Q: What does optB86b-vdW+U give for TaVNb2O10 (Pm) (remark: doubtful: it includes the strain energy of another functional's geometry)?
A: The energy of mixing from TaNbO5 and VNbO5 in the Pmc21 structure is 3.308 meV/atom.